Simulation summary

| formula | space group | case | theory | remark | result |
|---|---|---|---|---|---|
| diffusion of the O vacancy along the (111) twin boundary in monoclinic HfO2 | - | q = +2 e | r2SCAN meta-GGA | this method missed its lab check; no finite-size charge correction; the two grains differ in potential | activation energy for migration along [1-10] 1.92 eV; activation energy for in-plane migration normal to [1-10] 1.92 eV; migration barrier along the easiest direction, referenced to bulk 1.12 eV |
| hexagonal vanadium aluminum carbide | #194 | vacancy-assisted rhodium migration, substituting for Al, as a complex with a vacant Al site | RPBE on r2SCAN geometries | not checked against measurements; activation energies built on it missed their lab check | in-plane migration barrier, (001) plane 0.92 eV; maximum saddle-point energy of the dopant-moving jumps, with the lowest dopant–vacancy pair as zero 0.92 eV |
| trigonal divanadium nitride | #162 | vacancy-assisted lithium migration, substituting for V, as a complex with a vacant V site | PBEsol on r2SCAN geometries | not checked against measurements; a structure wasn't relaxed in its final electronic state; activation energies built on it missed their lab check | in-plane migration barrier, (001) plane 3.05 eV; Em (3D), upper bound 3.12 eV; maximum saddle-point energy of the dopant-moving jumps, with the lowest dopant–vacancy pair as zero 1.46 eV |
| cubic titanium carbide | #225 | vacancy-assisted gallium migration, substituting for C, as a complex with a vacant C site | RPBE on r2SCAN geometries | not checked against measurements; activation energies built on it missed their lab check | Em (3D) 2.43 eV; maximum saddle-point energy of the dopant-moving jumps, with the lowest dopant–vacancy pair as zero 1.49 eV |
| diffusion of the pair of substitutional As and a vacancy on Si sites along the (110) twin boundary in MnP-type NiSi | - | - | DFT (PBEsol) | not checked against measurements | activation energy for migration along [001] 2.01 eV; activation energy for migration along [1-10] 2.01 eV; migration barrier along the easiest direction, referenced to bulk 0.42 eV; migration barrier in the easiest direction minus the bulk's, plus the segregation energy -0.37 eV |
| hexagonal tantalum nitride | #189 | diffusion of interstitial indium | r2SCAN meta-GGA | not checked against measurements | Em along [001] 2.85 eV; Em (3D) 3.22 eV |
| migration of the complex of substitutional P and a vacancy on Al sites along the Σ3 (112) symmetric tilt grain boundary about [1-10] in CsCl-structured RhAl | - | - | r2SCAN meta-GGA | not checked against measurements | activation energy for migration along [1-10] 2.29 eV; activation energy for migration along [11-1] 2.57 eV; migration barrier along the easiest direction, referenced to bulk -0.14 eV; migration barrier in the easiest direction minus the bulk's, plus the segregation energy -0.62 eV |
| cuprite (cuprous oxide) | - | diffusion of interstitial nitrogen, path: the lowest for long-range travel, charge +1 | DD-r2SCAN | not checked against measurements | migration barrier Em 1.06 eV |
| orthorhombic titanium monosilicide | #62 | diffusion of interstitial germanium, lattice constants b < c < a | r2SCAN meta-GGA | not checked against measurements | Em along [010] 1.88 eV; Em (3D) 2.26 eV; solution energy at the highest saddle point, relative to bulk Ge 6.23 eV; true interstitial energy above the ground-state configuration on a host lattice site 0.57 eV; Em for the direct interstitial mechanism, solute never residing on a host site 1.31 eV |
| cubic aluminum | #225 | vacancy-assisted beryllium migration, substituting for Al, as a complex with a vacant Al site | r2SCAN meta-GGA | not checked against measurements | Em (3D) 0.59 eV; maximum saddle-point energy of the dopant-moving jumps, with the lowest dopant–vacancy pair as zero 0.59 eV; vacancy–solute binding energy, positive for attraction -0.01 eV |
| tetragonal dititanium nitride | #136 | diffusion of interstitial palladium | RPBE on r2SCAN geometries | not checked against measurements | Em along [001] 0.53 eV; Em (3D) 2.15 eV; solution energy at the highest saddle point, relative to bulk Pd 4.21 eV |
| tetragonal molybdenum disilicide | #139 | diffusion of interstitial niobium | PBEsol on r2SCAN geometries | not checked against measurements | in-plane migration barrier, (001) plane 1.63 eV; Em (3D), upper bound 3.37 eV; true interstitial energy above the ground-state configuration on a host lattice site 0.40 eV; Em for the direct interstitial mechanism, solute never residing on a host site 1.23 eV |
| diffusion of the pair of substitutional S and a vacancy on Ni sites along the coincidence interface of NiAl(110) with two sheets of graphene | - | supercell with 9:20 surface unit cells, rotation angle 30°, in-plane strains in graphene of 0.8% and -1.2% | rev-vdW-DF2 | the same calculation in r2SCAN missed its lab check; an idealized interface | activation energy for migration along [001] 1.74 eV |
| cubic tantalum | #229 | diffusion of interstitial iridium | r2SCAN meta-GGA | not checked against measurements; activation energies built on it missed their lab check | Em (3D) 0.17 eV |
| diffusion of the pair of substitutional B and a vacancy on Si sites in bulk tetragonal WSi2 | - | - | DFT (PBEsol) | the same calculation in r2SCAN missed its lab check | migration activation energy 0.69 eV |
| hexagonal vanadium nitride | #187 | vacancy-assisted palladium migration, substituting for V, as a complex with a vacant V site | PBEsol on r2SCAN geometries | not checked against measurements; a structure wasn't relaxed in its final electronic state; activation energies built on it missed their lab check | in-plane migration barrier, (001) plane 3.19 eV; Em (3D), upper bound 3.19 eV |
| cubic zirconium carbide | #225 | vacancy-assisted antimony migration, substituting for Zr, as a complex with a vacant Zr site | optB86b-vdW on r2SCAN geometries | not checked against measurements; a lower path may be missing; activation energies built on it missed their lab check | Em (3D) 5.40 eV; maximum saddle-point energy of the dopant-moving jumps, with the lowest dopant–vacancy pair as zero 3.12 eV |
| hexagonal Ti2AlC | #194 | diffusion of interstitial gallium | optB86b-vdW on r2SCAN geometries | not checked against measurements | in-plane migration barrier, (001) plane 0.11 eV; Em (3D), upper bound 7.15 eV; solution energy at the highest saddle point, relative to bulk Ga 0.40 eV |
| diffusion of the interstitial O along the Σ5 (310)[001] symmetric tilt grain boundary in fluorite NiSi2 | - | - | r2SCAN meta-GGA | not checked against measurements | activation energy for migration along [001] 1.56 eV; activation energy for migration along [1-30] 1.99 eV; migration barrier along the easiest direction, referenced to bulk 0.59 eV; migration barrier in the easiest direction minus the bulk's, plus the segregation energy -1.13 eV |
| Ta4N5 | I4/m | In migration by the interstitial mechanism | r2SCAN meta-GGA | not checked against measurements; a lower path may be missing | Em along [001] 4.28 eV; Em (3D), upper bound 4.87 eV; solution energy at the highest saddle point, relative to bulk In 8.89 eV |
| NbSi2 | P6222 | Ge migration by the vacancy mechanism, on Si's site, paired with a vacancy of Si | RPBE on r2SCAN geometries | not checked against measurements; activation energies built on it missed their lab check | in-plane migration barrier, (001) plane 0.81 eV; Em (3D), upper bound 0.84 eV; maximum saddle-point energy of the dopant-moving jumps, with the lowest dopant–vacancy pair as zero 0.46 eV |
| cubic trinickel silicide | #221 | vacancy-assisted chromium migration, substituting for Ni, as a complex with a vacant Ni site | optB86b-vdW on r2SCAN geometries | not checked against measurements; an upper bound; activation energies built on it missed their lab check | Em (3D) 0.92 eV; maximum saddle-point energy of the dopant-moving jumps, with the lowest dopant–vacancy pair as zero 0.73 eV |